Computed values

Calculations on NaGaTe2 in No. 122 with r²SCAN0 yield a cell volume per atom of 33.3 Å³/atom. With TM, we obtain for Ti substituting for Zr in Zr2Ta2WC5 in C2/m (1 in 6) a density of electronic states g(E) within roughly 0.4 eV on either side of the Fermi level of 0.286 states/eV per atom. With DFT-PBEsol, we obtain for GeSnSiC3 in No. 1 a formation energy from the elements of 0.60 eV atom⁻¹. With MACE-MPA-0 (machine-learned potential), we obtain for ordered InAs0.4Sb0.6 in No. 44 (remark: without LO-TO splitting) an ω_max(Γ) of 200 cm-1. With DFT (r2SCAN), we obtain for a sheet of Ga2SeS an E_vac − E_CBM of 3.69 eV. Calculations on ordered SnSe0.5Te0.5 in No. 26 with DFT (r2SCAN) yield a Hill-averaged shear modulus GH of 13.62 GPa, a Hill Young's modulus EH of 33.55 GPa, a Poisson's ratio (Hill) of 0.232, a speed of sound (longitudinal, polycrystalline) of 2.574 km/s, an isotropic aggregate VS of 1.521 km/s and a θD from the mean sound velocity of 159.2 K. Calculations on Ca substituting for Ni in NiO in R-3m (1 in 14) with DFT (r2SCAN) yield a substitution energy of -3.62 eV. Calculations on CaSn2P2 in No. 166 with r²SCAN+rVV10 yield a cell volume per atom of 24.3 Å³/atom. With DFT-PBEsol, we obtain for the (001) surface of Fe2IrRh6 in C2/m (19.3 Å film) a density of electronic states g(E) within roughly 0.2 eV on either side of the Fermi level of 1.317 states/eV per atom, a spin polarization near the Fermi level of 13.09 % and a largest on-site spin moment of 2.959 μB. Calculations on the neutral point defect v_K (site 1 of 2) in K3Nb2BiO9 in No. 164 (30-atom supercell) with hybrid DFT (HSE06) yield a theoretical largest energy gap near the Fermi level of 2.105 eV, a theoretical HOMO-LUMO gap of 0.000 eV, a total magnetic moment per cell of 1 μB and a largest on-site spin moment of 0.136 μB. With DFT (r2SCAN), we obtain for the neutral point defect v_Cu (site 3 of 10) in AgCu19 in No. 2 (40-atom supercell) a density of electronic states g(E) within roughly 0.4 eV on either side of the Fermi level of 0.285 states/eV per atom. Calculations on the (110) surface of cubic Cs2NaAlF6 (thickness t = 12.1 Å) with DFT (r2SCAN) yield a surface formation energy of 0.42 J m⁻².